Calculated properties

Crystal, Symmetry, System, Theory, Result
WSTe, P-3m1, -, optB88-vdW, volume 22 A^3/atom
AlBiO4, P-42_1m, on the lattice of AlNbO4, HSE06, calculated Eg (direct) 2.534 eV